{"formula": "MeNH2 adsorbed on bare CoSi2(111), ending in a Si-Co-Si trilayer", "case": "coverage 0.91 per nm², intact", "xc": "r2SCAN+rVV10", "length of the shortest adsorbate-to-surface N-Si bond [angstrom]": 1.94, "largest change in carbon-nitrogen bond length on adsorption [angstrom]": 0.024, "largest change in carbon-hydrogen bond length on adsorption [angstrom]": -0.010, "largest change in nitrogen-hydrogen bond length on adsorption [angstrom]": 0.010}
{"formula": "SiBr2N(CH3)2 adsorbed on Si-terminated tetragonal MoSi2(112)", "xc": "rev-vdW-DF2", "d(N_ads–Si_surf), shortest [angstrom]": 1.95, "d(Si_ads–Mo_surf), shortest [angstrom]": 2.49, "shortest Si-Si bond length at the adsorbate/surface interface [angstrom]": 2.64, "intra-adsorbate C–N bond length [angstrom]": 1.49, "intra-adsorbate N–Si bond length [angstrom]": 1.93, "max. Si-Br bond length (adsorbate) [angstrom]": 2.34}
{"formula": "EtNH2 adsorbed on bare NiSi(010), in the setting Pnma, whose b is the shortest axis", "case": "coverage 0.89 per nm², intact", "xc": "r2SCAN+rVV10", "remark": "the thin slab distorts; the surface is metastable, as it has a lower form", "length of the shortest adsorbate-to-surface N-Si bond [angstrom]": 1.93, "largest change in carbon-nitrogen bond length on adsorption [angstrom]": 0.031, "largest change in nitrogen-hydrogen bond length on adsorption [angstrom]": 0.013}
{"formula": "SiH2(NEt2)2 adsorbed on dried amorphous SiO2, with strained, exposed Si and 1.4 free OH per nm²", "case": "coverage 0.69 per nm², intact", "xc": "r2SCAN+rVV10", "remark": "one small patch, and a learned potential made the glass; the surface is metastable, as it has a lower form; at best metastable, as a reacted form is lower in r2SCAN+rVV10", "length of the shortest adsorbate-to-surface N-Si bond [angstrom]": 1.94, "largest change in silicon-nitrogen bond length on adsorption [angstrom]": 0.146, "largest change in carbon-nitrogen bond length on adsorption [angstrom]": 0.066, "largest change in silicon-hydrogen bond length on adsorption [angstrom]": -0.023}
{"formula": "CH3NH* on Si-terminated C54-TiSi2(111)", "xc": "rev-vdW-DF2", "d(N_ads–Si_surf), shortest [angstrom]": 1.80, "d(N_ads–Ti_surf), shortest [angstrom]": 2.31, "intra-adsorbate C–H bond length [angstrom]": 1.10, "intra-adsorbate C–N bond length [angstrom]": 1.48, "intra-adsorbate N–H bond length [angstrom]": 1.02}
{"formula": "SiH3(NEt2) adsorbed on bare Si(100), with buckled dimers (p(2×2))", "case": "coverage 0.85 per nm², intact", "xc": "r2SCAN+rVV10", "remark": "at best metastable, as a reacted form is lower in r2SCAN+rVV10", "length of the shortest adsorbate-to-surface N-Si bond [angstrom]": 1.96, "largest change in silicon-nitrogen bond length on adsorption [angstrom]": 0.168, "largest change in carbon-nitrogen bond length on adsorption [angstrom]": 0.050, "largest change in silicon-hydrogen bond length on adsorption [angstrom]": -0.019}